[r2SCAN+rVV10] orthorhombic SrHfO₃(010) on top of cubic Ge(110), coincidence cell 4: interfacial work of separation = 0.896 J m-2, shortest interfacial contact distance = 1.91 Å, interface dipole potential step ΔV = -1.61 eV
[r2SCAN+rVV10] orthorhombic BiInO₃(010) on top of orthorhombic MgB₇(010): interfacial work of separation = 2.78 J m-2, shortest interfacial contact distance = 1.47 Å, interface dipole potential step ΔV = -0.419 eV
[r2SCAN+rVV10] α-Al(111) on top of monoclinic Te₂O₅(001) (remark: this method failed a lab check: work of separation): interfacial work of separation = 3.00 J m-2
[r2SCAN+rVV10] orthorhombic SrZrO₃(010) on top of cubic TiCoSb(100), coincidence cell 2: interfacial work of separation = 1.67 J m-2, shortest interfacial contact distance = 1.84 Å, interface dipole potential step ΔV = -0.0766 eV
[r2SCAN+rVV10] fcc Pt(100) on top of orthorhombic SrHfO₃(010) (remark: this method failed a lab check: work of separation): interfacial work of separation = 2.01 J m-2
[r2SCAN+rVV10] Fm-3m Au(110) on C2/c YNbO4(22-1), fit 2 (remark: this method failed a lab check: work of separation): interfacial work of separation = 0.800 J m-2
[r2SCAN+rVV10] tetragonal CaMoO₄(112) on top of hexagonal CdSe(101̄0), coincidence cell 2: interfacial work of separation = 0.607 J m-2, shortest interfacial contact distance = 2.31 Å, interface dipole potential step ΔV = -0.141 eV
[r2SCAN+rVV10] scheelite-type HfGeO₄(112) on top of tetragonal LuVO₄(100): interfacial work of separation = 1.75 J m-2, shortest interfacial contact distance = 1.80 Å, interface dipole potential step ΔV = 0.824 eV
[r2SCAN+rVV10] Im-3m Li(110) on I4/mmm TiGa3(112): interfacial work of separation = 1.63 J m-2, shortest interfacial contact distance = 2.51 Å, contact potential difference Φ(Li) − Φ(TiGa₃) = -0.971 eV
[r2SCAN+rVV10] tetragonal V₈N(100) on top of antiperovskite Sr₃BiN(110) (remark: this method failed a lab check: work of separation): interfacial work of separation = 2.08 J m-2
[r2SCAN+rVV10] orthorhombic CaAg(010) on top of trigonal SrMg₂Bi₂(0001) (remark: this method failed a lab check: work of separation): interfacial work of separation = 1.05 J m-2
[r2SCAN+rVV10] tetragonal CoSn₂(110) on top of cubic ZrMo₂(111): interfacial work of separation = 4.24 J m-2, shortest interfacial contact distance = 2.56 Å, contact potential difference Φ(CoSn₂) − Φ(ZrMo₂) = -0.245 eV
[r2SCAN+rVV10] trigonal SrGeTeO₆(0001) on top of trigonal CaMg₂N₂(0001): interfacial work of separation = 0.924 J m-2, shortest interfacial contact distance = 2.02 Å, interface dipole potential step ΔV = -1.47 eV
[r2SCAN+rVV10] Ga(010) bonded to TaN(101̄1) (ε-TaN type): interfacial work of separation = 2.12 J m-2, work of adhesion (limited to the metal's work of cohesion) = 2.12 J m-2, interfacial distance = 1.53 Å
[r2SCAN+rVV10] trigonal NiTe₂(0001) on top of orthorhombic AlInN₂(110) [wurtzite (10-10)] (remark: this method failed a lab check: work of separation): interfacial work of separation = 0.901 J m-2
[r2SCAN+rVV10] hexagonal Ti(0001) on top of cubic InAs(110), coincidence cell 2 (remark: this method failed a lab check: work of separation): interfacial work of separation = 2.61 J m-2
[r2SCAN+rVV10] cubic Laves phase ZrW₂(110) on top of bcc Mo(110): interfacial work of separation = 5.13 J m-2, shortest interfacial contact distance = 2.63 Å, contact potential difference Φ(ZrW₂) − Φ(Mo) = -0.687 eV
[r2SCAN+rVV10] cubic LiI(100) on top of hexagonal MoSe₂(0001): interfacial work of separation = 0.245 J m-2, shortest interfacial contact distance = 3.84 Å, interface dipole potential step ΔV = -0.121 eV
[r2SCAN+rVV10] hexagonal NbSe₂(0001) on top of corundum-type Mg₄Nb₂O₉(0001) (remark: this method failed a lab check: work of separation): interfacial work of separation = 0.447 J m-2
[r2SCAN+rVV10] face-centered cubic Ag(111) on top of hexagonal Ti(0001): interfacial work of separation = 3.37 J m-2, shortest interfacial contact distance = 2.86 Å, contact potential difference Φ(Ag) − Φ(Ti) = -0.229 eV
[r2SCAN+rVV10] rock-salt KF(100) on top of trigonal La₂O₂Se(011̄1): interfacial work of separation = 0.362 J m-2, shortest interfacial contact distance = 2.51 Å, interface dipole potential step ΔV = -1.86 eV
[r2SCAN+rVV10] cubic MgAu(100) on top of rhombohedral IrF₃(011̄2), coincidence cell 2 (remark: this method failed a lab check: work of separation): interfacial work of separation = 2.98 J m-2
[r2SCAN+rVV10] half-Heusler LiZnP(110) on top of monoclinic AlWO₄(201̄): interfacial work of separation = 0.674 J m-2, shortest interfacial contact distance = 1.69 Å, interface dipole potential step ΔV = -1.49 eV
[r2SCAN+rVV10] L12 ScRh₃(100) on top of hexagonal NiSb(101̄0): interfacial work of separation = 2.82 J m-2, shortest interfacial contact distance = 2.40 Å, contact potential difference Φ(ScRh₃) − Φ(NiSb) = 0.183 eV